{"compound": "MgTi2O2(PO4)2", "space_group": "P2_1/c", "system": "O vacancy, Wyckoff position 4e at (0.23, 0.16, 1.0)", "method": "r2SCAN with HSE06 band edges", "remark": "further charges may be stable", "number of unpaired spins in charge state +2": 0.00, "number of unpaired spins in charge state +1": 1}
{"compound": "CaMg2Bi2", "space_group": "P-3m1", "system": "La at the Ca position", "method": "r2SCAN+rVV10 with HSE06 band edges", "remark": "further charges may be stable", "number of unpaired spins in charge state +1": 0.00, "number of unpaired spins in charge state 0": 1}
{"compound": "Mg2Ga2SeS4", "space_group": "P-3m1", "system": "Fe at the Mg position", "method": "r2SCAN+rVV10 with HSE06 band edges", "number of unpaired spins in charge state +1": 5, "number of unpaired spins in charge state 0": 4}
{"compound": "PdSeO3", "space_group": "C2/m", "system": "C on O's site, site 4i at 0.11 0 0.87", "method": "r2SCAN+rVV10 with HSE06 band edges", "number of unpaired spins in charge state 0": 0.00, "number of unpaired spins in charge state -1": 1}
{"compound": "zinc-blende cadmium selenide", "space_group": "F-43m", "system": "Se-on-Cd antisite", "method": "r2SCAN+rVV10 with HSE06 band edges", "number of unpaired spins in charge state +2": 0.00, "number of unpaired spins in charge state +1": 1, "number of unpaired spins in charge state 0": 0.00, "number of unpaired spins in charge state -1": 1, "number of unpaired spins in charge state -2": 0.00}
{"compound": "MoO3", "space_group": "Pna21", "system": "F on O's site, site 4a at 0.25 0.27 0.04", "method": "r2SCAN with HSE06 band edges", "remark": "further charges may be stable", "number of unpaired spins in charge state +1": 0.00, "number of unpaired spins in charge state 0": 1}
{"compound": "MgS", "space_group": "R3m", "system": "F on S's site, site 3a at 0 0 0.53", "method": "r2SCAN with HSE06 band edges", "number of unpaired spins in charge state +1": 0.00, "number of unpaired spins in charge state 0": 1, "number of unpaired spins in charge state -1": 0.00}
{"compound": "silicon diselenide", "space_group": "I4/mcm", "system": "Si-on-Se antisite", "method": "r2SCAN+rVV10 with HSE06 band edges", "remark": "further charges may be stable", "number of unpaired spins in charge state 0": 0.00, "number of unpaired spins in charge state -1": 1}
{"compound": "Ca2ThSi8O20", "space_group": "I422", "system": "Th on Ca's site", "method": "r2SCAN with HSE06 band edges", "remark": "further charges may be stable", "number of unpaired spins in charge state +2": 0.00, "number of unpaired spins in charge state +1": 1}
{"compound": "AgZn3GaS5", "space_group": "P1", "system": "Ag-on-Zn antisite, Wyckoff site 1a, x = 0.01, y = 0.79, z = 0.41", "method": "r2SCAN with HSE06 band edges", "remark": "further charges may be stable", "number of unpaired spins in charge state 0": 1, "number of unpaired spins in charge state -1": 0.00}
{"compound": "SrSnS3", "space_group": "Pnma", "system": "S vacancy, 4c site (0.35, 0.25, 0.5)", "method": "r2SCAN with HSE06 band edges", "number of unpaired spins in charge state +2": 0.00, "number of unpaired spins in charge state +1": 1, "number of unpaired spins in charge state 0": 0.00}
{"compound": "ZrSi2O6", "space_group": "C2/c", "system": "Zr-on-Si antisite", "method": "r2SCAN with HSE06 band edges", "number of unpaired spins in charge state +3": 1, "number of unpaired spins in charge state +2": 0.00, "number of unpaired spins in charge state +1": 1, "number of unpaired spins in charge state 0": 0.00, "number of unpaired spins in charge state -1": 1}
{"compound": "La2GaN3", "space_group": "C2/c", "system": "N-on-Ga antisite", "method": "r2SCAN with HSE06 band edges", "number of unpaired spins in charge state +2": 0.00, "number of unpaired spins in charge state 0": 0.00, "number of unpaired spins in charge state -1": 1, "number of unpaired spins in charge state -2": 0.00}
{"compound": "Al11O15N", "space_group": "P1", "system": "N on Al's site, site 1a at 0.52 0.24 0.86", "method": "r2SCAN with HSE06 band edges", "remark": "further charges may be stable", "number of unpaired spins in charge state -4": 0.00}
{"compound": "Ca4PdN2", "space_group": "Cmcm", "system": "Ca vacancy, frac. coords [0, 0.26, 0.6], Wyckoff symbol 8f", "method": "r2SCAN with HSE06 band edges", "remark": "further charges may be stable", "number of unpaired spins in charge state +1": 1, "number of unpaired spins in charge state -1": 1}
{"compound": "α-magnesium pyrovanadate", "system": "Mo at the vanadium position, Wyckoff position 4e at (0.36, 0.74, 0.03)", "method": "r2SCAN with HSE06 band edges", "remark": "further charges may be stable", "number of unpaired spins in charge state +1": 0.00, "number of unpaired spins in charge state 0": 1}
{"compound": "BABF", "space_group": "P-62c", "system": "N at the O position", "method": "r2SCAN with HSE06 band edges", "number of unpaired spins in charge state +3": 0.00, "number of unpaired spins in charge state +2": 1, "number of unpaired spins in charge state +1": 0.00, "number of unpaired spins in charge state 0": 1, "number of unpaired spins in charge state -1": 0.00}
{"compound": "h-boron nitride", "system": "Ru at the B position", "method": "r2SCAN+rVV10 with HSE06 band edges", "number of unpaired spins in charge state +2": 1, "number of unpaired spins in charge state +1": 0.00, "number of unpaired spins in charge state 0": 1, "number of unpaired spins in charge state -1": 0.00, "number of unpaired spins in charge state -2": 1, "number of unpaired spins in charge state -3": 0.00}
{"compound": "Nd(SO4)(OH)", "space_group": "P21/c", "system": "O vacancy, site 4e at 0.3 0.67 0.44", "method": "r2SCAN with HSE06 band edges", "number of unpaired spins in charge state +2": 0.00, "number of unpaired spins in charge state 0": 0.00, "number of unpaired spins in charge state -1": 1}
{"compound": "KTbS2", "space_group": "R-3m", "system": "interstitial S", "method": "r2SCAN+rVV10 with HSE06 band edges", "remark": "further charges may be stable", "number of unpaired spins in charge state +2": 0.00, "number of unpaired spins in charge state +1": 1, "number of unpaired spins in charge state 0": 0.00, "number of unpaired spins in charge state -2": 0.00}
{"compound": "Sr2GaSbO6", "space_group": "I4/m", "system": "Ga vacancy", "method": "r2SCAN with HSE06 band edges", "number of unpaired spins in charge state +3": 0.00, "number of unpaired spins in charge state +1": 0.00, "number of unpaired spins in charge state 0": 1, "number of unpaired spins in charge state -1": 0.00, "number of unpaired spins in charge state -2": 1, "number of unpaired spins in charge state -3": 0.00}
{"compound": "1:2 ordered perovskite barium magnesium niobate", "system": "La at the Ba position, Wyckoff site 1a, x = 0, y = 0, z = 0", "method": "r2SCAN with HSE06 band edges", "remark": "further charges may be stable", "number of unpaired spins in charge state +1": 0.00, "number of unpaired spins in charge state 0": 1}
{"compound": "In6MoO12", "space_group": "R-3", "system": "Mo vacancy", "method": "r2SCAN with HSE06 band edges", "number of unpaired spins in charge state +4": 0.00, "number of unpaired spins in charge state +3": 1, "number of unpaired spins in charge state +2": 0.00, "number of unpaired spins in charge state 0": 0.00, "number of unpaired spins in charge state -1": 1, "number of unpaired spins in charge state -2": 0.00}
{"compound": "La4Zr3O12", "space_group": "P1", "system": "Cl at the O position, Wyckoff site 1a, x = 0.66, y = 0.49, z = 0.18", "method": "r2SCAN with HSE06 band edges", "number of unpaired spins in charge state +1": 0.00, "number of unpaired spins in charge state 0": 1, "number of unpaired spins in charge state -1": 0.00}